First-principles data

compound & system & theory & remark & result \\
\hline
hydroxylated monoclinic HfO2(-111), with 2.3 terminal OH, 2.3 bridging OH and 2.3 H2O per nm² & one impact of a neutral 50 eV Ar atom, normal incidence, impact parameters 1.16 Å to H (0.2 Å above the surface) and 1.18 Å to O (0.3 Å below), slab at 0 K, depth measured from the topmost host atom, positive inward & r2SCAN molecular dynamics & one trajectory, not a mean & distance from the projectile to its nearest atom (at 0.8 fs) 2.96 Å; distance from the projectile to its nearest atom (at 5 fs) 2.38 Å; distance from the projectile to its nearest atom (at 9.2 fs) 1.87 Å; distance from the projectile to its nearest atom (at 13.4 fs) 1.63 Å; distance from the projectile to its nearest atom (at 17.8 fs) 1.68 Å; distance from the projectile to its nearest atom (at 22.7 fs) 1.99 Å \\
Si(111), with one H on each top Si atom, after 7.8 exchanges per nm² of H for F & one impact of a neutral 50 eV Ar atom, incident along the normal, on a line that passes 1.72 Å from F 1.6 Å above the top and 1.72 Å from Si at the top, slab at 0 K, depths below the host's highest atom, negative above it & r2SCAN molecular dynamics & one trajectory, not a mean & distance from the projectile to its nearest atom (at 0.8 fs) 3.22 Å; distance from the projectile to its nearest atom (at 5 fs) 2.69 Å; distance from the projectile to its nearest atom (at 9.2 fs) 2.24 Å; distance from the projectile to its nearest atom (at 13.4 fs) 1.94 Å; distance from the projectile to its nearest atom (at 17.7 fs) 1.90 Å; distance from the projectile to its nearest atom (at 22.1 fs) 1.95 Å \\
α-quartz SiO$_2$(0001), 9.7 geminal silanols/nm², after OH → F exchange of 9.7 per nm² & one impact of a neutral 50 eV Ar atom, straight down the normal, aimed 1.19 Å off the F atom sitting 1.3 Å above the top and 1.39 Å off the Si atom at the top, slab at 0 K, depth measured downward from the host's highest atom, negative above & r2SCAN molecular dynamics & one trajectory, not a mean & distance from the projectile to its nearest atom (at 378.8 fs) 3.71 Å \\